Simulation summary

gas-phase ion-pair formation e⁻ + TiCp(NH2)2 → TiCp(NH2)⁺ + NH2⁻ + e⁻ | ωB97M-V//ωB97X-D3(BJ) (remark: not checked against measurements) | 0 K thermochemical limit for the reaction: 9.19 eV
wurtzite AlN with Sc on 41.7% of the cation sites, (0001) film at +3% biaxial strain, one quasi-random Al28Sc20N48 cell, single domain | DFT (PBEsol) (remark: not checked against measurements) | piezoelectric tensor element e31: -1.24 C/m2 | piezoelectric tensor element e15: -0.05 C/m2 | piezoelectric stress constant e<sub>31</sub>,f of a clamped thin film: -24.69 C/m2
Zn(C<sub>2</sub>H<sub>5</sub>)<sub>2</sub>(a) + IrCl(CO)<sub>3</sub>(a) → Zn(C<sub>2</sub>H<sub>5</sub>)<sub>2</sub>Cl(a) + Ir(CO)<sub>3</sub>(a) on an Ir(111) surface | rev-vdW-DF2 (remark: this method missed its lab check; a reactant or product has no intact minimum; further bonds break past the saddle; the top lies below the separated reactants or products) | activation energy relative to the separately adsorbed reactants: -0.01 eV
In-Ga-Zn oxide (amorphous, 2:1:1 metal atomic ratio), In atom (bonded to 5 O; 3.51 Å from the defect) at an O vacancy (charge 0; the missing O was bonded to 2 In and 2 Zn; nearest metals Zn at 1.6 Å, In at 1.9 Å, In at 2.2 Å, Zn at 2.4 Å and In at 3.5 Å) | LAK on r2SCAN geometries (remark: such values missed their lab check, which had only other elements; a learned potential made the glass) | QCC C_Q for In-115: -181 MHz
In-Zn-O in the amorphous phase (In:Zn at. ratio 2:1), In atom (bonded to 5 O; 2.54 Å from the defect) at an O vacancy holding two H (charge +2; as one H on metal and a hydroxyl; the missing O was bonded to 4 In; nearest metals In at 2.1 Å, In at 2.2 Å, In at 2.7 Å, In at 3.1 Å and In at 3.5 Å) | r2SCAN meta-GGA (remark: such values missed their lab check, which had only other elements; a learned potential made the glass) | QCC C_Q for In-115: -352 MHz | electric field gradient asymmetry parameter: 0.48
amorphous In<sub>2</sub>O<sub>3</sub>, In atom (bonded to 6 O; 3.41 Å from the defect) at interstitial H (charge +1; as a hydroxyl; nearest metals In at 2.6 Å, In at 2.6 Å, In at 2.7 Å, In at 3.1 Å and In at 3.3 Å) | r2SCAN meta-GGA (remark: not checked against measurements; a learned potential made the glass; without the cell's charged background, about 0.2 eV higher per unit of positive charge; with the core hole its sign may differ) | initial-state In 1s core-level binding energy shift relative to the In average in the defect-free film: 0.12 eV | initial-state contribution to the In 1s binding energy shift, referenced to the same atom with no defect present: 0.15 eV
dried non-crystalline SiO<sub>2</sub> with strained, surface-exposed Si and free OH at an areal density of 1.4 nm⁻², C atom (bonded to 3 H, and to Si of the surface) of intact adsorbed AlMe3, θ = 0.69 nm⁻² | r2SCAN ΔSCF on r2SCAN+rVV10 geometries (remark: not checked against measurements; one small patch, and a learned potential made the glass; the surface is metastable, as it has a lower form; partly dissociated, with a bond stretched by over 18%; at best metastable, as a reacted form is lower) | C 1s core-level shift (CLS) referenced to C coordinated by 3 H and Al in the free AlMe3 molecule: 1.05 eV | C 1s core-electron binding-energy shift excluding final-state relaxation, relative to C coordinated by 3 H and Al in gas-phase AlMe₃: 1.90 eV | final-state (screening) part of the C 1s shift (relative to C bonded to 3 H and Al in gaseous AlMe3): -0.85 eV
Cu9Al4 [P-43m] | RPBE//rev-vdW-DF2 | harmonic formation enthalpy at 298 K: -0.208 eV atom⁻¹
AlN(0001), with NH2 on three in four of the top Al atoms and NH3 on the rest, C atom (in C2H3O2, which has no bond to the surface; bonded to 3 H and C) of reacted acetic acid (split into C2H3O2 (with no bond to the surface) and H (on N)), coverage 1.00 per nm² | r2SCAN ΔSCF on r2SCAN+rVV10 geometries (remark: not checked against measurements; the slab has an unscreened polarization field; other products may be lower) | ΔE<sub>B</sub>(C 1s) relative to C coordinated by 3 H and one C in AcOH gas: -2.83 eV | C 1s BE shift due to initial-state effects (ref. C bound to 3 H and C in AcOH vapour): -1.78 eV | core-hole screening contribution to the C 1s binding energy shift with respect to C bound to 3 H and another C in gaseous AcOH: -1.05 eV
In-Ga-Zn oxide (amorphous, 5:1:3 metal atomic ratio), Zn atom (bonded to 4 O; 2.95 Å from the defect) at an O vacancy (charge 0; the missing O was bonded to 1 Ga and 2 Zn; nearest metals Ga at 1.6 Å, Zn at 1.7 Å, Zn at 1.7 Å, Zn at 3.0 Å and Zn at 3.2 Å) | LAK on r2SCAN geometries (remark: such values missed their lab check; a learned potential made the glass) | C_Q (e²qQ/h) of ⁶⁷Zn: 24.5 MHz
OH-terminated α-Al<sub>2</sub>O<sub>3</sub>(0001) with 15.3 bridging OH nm⁻², band of the rock of CH3 bonded to O (2 modes per cell) at the reacting site after the step O-H* + Hf(MeCp)2Me(OMe) → O-Hf(MeCp)2(OMe)* + CH4, in-plane cell area of 1.4 nm² | DFT (PBEsol) (remark: such values missed their lab check in r2SCAN+rVV10; the product may have lower forms) | intensity-weighted mean harmonic frequency: 1160 1/cm
BF<sub>3</sub> adsorbed on the Mo(111) surface | detailed balance with unit sticking on optB88-vdW//rev-vdW-DF2 (remark: the same calculation in rev-vdW-DF2 missed its lab check on binding energies) | log10(k<sub>des</sub>/s⁻¹) at 200 °C: 3.5 | log10(k<sub>des</sub>/s⁻¹) at 300 °C: 5.7 | log10(k<sub>des</sub>/s⁻¹) at 400 °C: 7.2
beta-gallia, Li<sub>Ga</sub> defect, tetrahedral Ga site, -2 charge state, free-carrier scattering neglected, directionally averaged | r2SCAN + T-matrix and Boltzmann transport (remark: this method missed its lab check on dopants that give free carriers; the defect's scattering is probably a little low; the change in the bonds probably reaches beyond the atoms calculated) | κ<sub>ph</sub> (T = 300 K, n<sub>def</sub> = 1 × 10¹⁷ cm⁻³): 18.7 W m⁻¹ K⁻¹ | 300 K lattice thermal conductivity at a defect density of 1E18 cm-3: 18.7 W m⁻¹ K⁻¹ | lattice heat conductivity for 1 × 10¹⁹ defects per cubic centimeter at room temperature: 18.4 W m⁻¹ K⁻¹ | lattice thermal conductivity (LTC) with 1 × 10^20 defects/cm^3 at room temperature: 16.5 W m⁻¹ K⁻¹ | phononic thermal conductivity at room temperature with 1 × 10²¹ defects per cubic centimetre: 10.2 W m⁻¹ K⁻¹
F_O defect at the (11-20) 180° domain wall in R3c LiNbO<sub>3</sub>, wall of Y type, charge +1, defect at (0.25, 0.625, 0.875) in the non-polar parent phase's rhombohedral cell, coverage of one defect per 82 Å² of wall | HSE06 on r2SCAN+rVV10 geometries (remark: not checked against measurements; uncorrected for its images' field, which can attract the wall) | defect binding energy at the domain wall, where positive values favor binding: -0.020 eV | magnitude of the energy change of the defect from one domain to the other: 0.017 eV
Au<sub>5</sub>Sr [P6/mmm], r2SCAN-relaxed structure | r2SCAN + spin-orbit coupling | average Fermi velocity: 8.97 ×10⁵ m/s
bare Ru(0001), (diisopropylamino)silane adsorbed, 1.01 nm² cell | r2SCAN+rVV10 (remark: a lower, reacted state exists) | d(H_ads–Ru_surf), shortest: 1.97 angstrom | maximum C-H bond strain in the molecule on adsorption: 7 % | adsorbate net charge from Bader analysis: 0.05 e